Calculated properties

crystal & system & functional & remark & harmonic wavenumber [cm-1] \\
\hline
β-Si₃N₄(10-10) functionalized with NH₂ at 4.5/nm² and NH at 4.5/nm² & band of the scissor of NH2 bonded to Hf and Si (mixed with the scissor of NH2 bonded to Si; one mode per cell) at the reacting site after the step N-H* + HfCl4 → N-HfCl3* + HCl, cell area 1.3 nm² & PBEsol & such values missed their lab check in r2SCAN+rVV10; the product may have lower forms & 1537 \\